First-principles data

Compound  Space group  Case  Functional  Remark  Result
monoclinic HfO₂  #14  substitutional F on the O site, most stable geometry for each charge state  HSEsol  not checked against measurements  trace of the relaxation volume tensor for q = -1, E_F at the VBM 6.3 Å^3; relaxation volume for q = -1, E_F at the CBM 4.5 Å^3; biaxial strain coefficient of the formation energy ((001) plane, tensile strain positive) in charge state -1, Fermi energy at the valence-band maximum -84 meV/%; rate of change of formation energy with axial tensile strain, stress applied along [100] only, charge -1, electron chemical potential at the valence band maximum -102 meV/%
4H-SiC  -  Zn interstitial defect, lowest-energy state along the hop path  hybrid DFT (HSE06)  not checked against measurements  trace of the relaxation volume tensor for q = +2, E_F at the VBM 12.2 Å^3; relaxation volume for q = +2, E_F at the CBM 13.0 Å^3
baddeleyite (ZrO₂)  -  substitutional In on the Zr site, most stable geometry for each charge state  hybrid DFT (HSE06)  not checked against measurements  trace of the relaxation volume tensor for q = -1, E_F at the VBM 2.8 Å^3; relaxation volume for q = -1, E_F at the CBM 3.4 Å^3; biaxial strain coefficient of the formation energy ((001) plane, tensile strain positive) in charge state -1, Fermi energy at the valence-band maximum -74 meV/%; rate of change of formation energy with axial tensile strain, stress applied along [100] only, charge -1, electron chemical potential at the valence band maximum -47 meV/%
zinc-blende SiGe  -  substitutional Cr on the Si site, atomically ordered alloy, global-minimum geometry for each charge state q  DD-r2SCAN  not checked against measurements  trace of the relaxation volume tensor for q = -1, E_F at the VBM 5.1 Å^3; relaxation volume for q = -1, E_F at the CBM 7.8 Å^3; minimum dE_f/dε over defect orientations for biaxial tensile strain in the (001) plane, q = -1, E_F at the VBM -78 meV/%; maximum dE_f/dε over defect orientations for biaxial tensile strain in the (001) plane, q = -1, E_F at the VBM -15 meV/%; strain derivative of the defect formation energy for uniaxial stress along [110] (tensile strain positive), charge state -1, E_F at the VBM, minimum over defect orientations -84 meV/%; maximum strain derivative of the defect formation energy over orientations, uniaxial tension along [110], charge state -1, Fermi level at the VBM 9 meV/%